Computed values

When AlB₄N₃P₂ in Imm2 is calculated with HSE06, the calculated max. energy gap near EF is 1.761 eV and the calculated HOMO-LUMO gap is 1.761 eV. We ran CAM-B3LYP on Bi substituting for Sb (site 2 of 2) in Al5As2Sb3 in Cm (1 in 9) and found that its calculated max. energy gap near EF is 3.926 eV and its calculated HOMO-LUMO gap is 3.926 eV. When CdAs2 in I4122 is calculated with r2SCAN, the calculated max. energy gap near EF is 0.612 eV and the calculated HOMO-LUMO gap is 0.612 eV. Experimentally, it has a band gap of 1.0 eV (approximate value, crystalline). When the neutral V_Te defect (site 3 of 5) in Pb₄Sn₃Se₂Te₅ in Cm (42-site supercell) is calculated with HSE06, the calculated max. energy gap near EF is 0.320 eV and the calculated HOMO-LUMO gap is 0.128 eV. When the As_Cu defect in wurtzite-stannite Cu₂CdSiS₄ (1 out of 8) is calculated with B3PW91, the calculated max. energy gap near EF is 2.249 eV and the calculated HOMO-LUMO gap is 2.249 eV. When undoped Cu2CdSiS4 (wurtz-stannite, Pmn21) is measured, the band gap is 2.45 eV (300 K, indirect). When Re substituting for Si in HfSiO4 in I41/amd (12.5% Re) is calculated with r2SCANh (remark: doubtful: the run may have ended in a false, metastable or unconverged electronic or spin state), the calculated max. energy gap near EF is 2.641 eV, the calculated HOMO-LUMO gap is 1.249 eV, the total spin moment per cell is 1 Bohr magnetons and the maximum site-projected spin moment is 0.467 Bohr magnetons. In experiments on undoped HfSiO4 (amorphous), the band gap is 6.0 eV. We ran rVV10 on the neutral V_Sn defect in SnClBr in Pnma (24-site supercell) (remark: doubtful) and found that its calculated max. energy gap near EF is 1.303 eV. When Sb substituting for P in Rb2K2HgP2 in R-3m (1 in 8) is calculated with mTASK, the calculated max. energy gap near EF is 2.973 eV and the calculated HOMO-LUMO gap is 2.973 eV.